{"compound": "tetragonal InBi (indium bismuthide)", "space_group": "P4/nmm", "system": "Te_{Bi}, 1 of 16 replaced", "method": "OFR2", "density of states N(E) averaged over approximately EF ± 0.4 eV [states/eV per atom]": 0.335}
{"compound": "orthorhombic CoNiB2", "space_group": "Amm2", "method": "WC", "density of states N(E) averaged over approximately EF ± 0.4 eV [states/eV per atom]": 0.479}
{"compound": "orthorhombic Au14CuGe", "space_group": "Amm2", "method": "PBEsol", "density of states N(E) averaged over approximately EF ± 0.4 eV [states/eV per atom]": 0.323}
{"compound": "tetragonal VCr3", "space_group": "P4/mmm", "system": "neutral O_{i}, cell size N_atoms = 32", "method": "HSE06", "density of states N(E) averaged over approximately EF ± 0.4 eV [states/eV per atom]": 0.420}
{"compound": "tetragonal HfNi2Si2", "space_group": "I4/mmm", "system": "Mn_{Si}, 1 of 10 replaced", "method": "HSE06", "density of states N(E) averaged over approximately EF ± 0.4 eV [states/eV per atom]": 0.349, "spin polarisation near the Fermi level [%]": -4.90, "total magnetic moment per cell [Bohr magnetons]": 6.893, "highest spin magnetic moment among all atomic sites [Bohr magnetons]": 3.925}
{"compound": "Ta2AlC MAX phase", "space_group": "P63/mmc", "system": "Hg substituting for Al, 1 in 8", "method": "PBEsol", "density of states N(E) averaged over approximately EF ± 0.4 eV [states/eV per atom]": 0.334}
{"compound": "monoclinic Ti2Mo3Si4", "space_group": "P2_1/c", "system": "Al_{Si} (next to 4 Mo, 1 Si and 4 Ti), 1 of 16 replaced", "method": "LDA", "density of states N(E) averaged over approximately EF ± 0.4 eV [states/eV per atom]": 0.711}
{"compound": "monoclinic MgPt2Si2", "space_group": "C2/m", "method": "WC", "density of states N(E) averaged over approximately EF ± 0.4 eV [states/eV per atom]": 0.281}
{"compound": "orthorhombic Sr2CuO3 (distrontium cuprate)", "space_group": "Immm", "system": "Zr_{Cu}, 1 of 5 replaced", "method": "r2SCAN", "density of states N(E) averaged over approximately EF ± 0.4 eV [states/eV per atom]": 0.245}
{"compound": "Hf2TiTe6", "system": "neutral Va_{Te} (next to 3 Hf) in a sheet, cell size N_atoms = 27", "method": "HSEsol", "density of states N(E) averaged over approximately EF ± 0.4 eV [states/eV per atom]": 0.386}
{"compound": "orthorhombic TiTa4NbC6", "space_group": "Pmm2", "method": "optB88-vdW", "density of states N(E) averaged over approximately EF ± 0.4 eV [states/eV per atom]": 0.326}
{"compound": "cubic Cr2AuSe4", "space_group": "Fd-3m", "system": "P_{Se}, 6.25% P-doped", "method": "r2SCAN", "density of states N(E) averaged over approximately EF ± 0.4 eV [states/eV per atom]": 0.358, "spin polarisation near the Fermi level [%]": 33.12, "total magnetic moment per cell [Bohr magnetons]": 21.26, "highest spin magnetic moment among all atomic sites [Bohr magnetons]": 3.009}
{"compound": "hexagonal Ti2Al", "space_group": "P-62m", "system": "neutral Va_{Al}, cell size N_atoms = 36", "method": "HSE06", "density of states N(E) averaged over approximately EF ± 0.4 eV [states/eV per atom]": 0.531}
{"compound": "tetragonal Ru7Ge2Si5", "space_group": "P4/mmm", "method": "LDA (VWN)", "density of states N(E) averaged over approximately EF ± 0.4 eV [states/eV per atom]": 0.186}
{"compound": "monoclinic Sr2Pd6BSi", "space_group": "C2/m", "method": "r2SCAN", "density of states N(E) averaged over approximately EF ± 0.4 eV [states/eV per atom]": 0.380}
{"compound": "orthorhombic RbCuF3 (rubidium copper trifluoride)", "space_group": "Cmmm", "system": "Ba_{Rb}, 1 of 6 replaced", "method": "r2SCAN", "density of states N(E) averaged over approximately EF ± 0.4 eV [states/eV per atom]": 0.375}